Calculated properties

compound; symmetry; method; result
RbCoF₄; P4/mmm, no. 123; r2SCAN+U; "mass per unit volume 3.89 g/cm^3; decomposition energy ΔE_d (compound minus competing phases) 24 meV atom⁻¹"
LiCoN; Pnma, no. 62; r2SCAN+rVV10; enthalpy of formation -0.27 eV per atom
CuAu-ordered CuInTe2; P-4m2; r2SCAN; net magnetization 0.00 μ_B/atom
LiCo₂AsO₆; C2/m, no. 12; r2SCAN; "mass per unit volume 4.89 g/cm^3; cohesive energy per atom 4.61 eV per atom"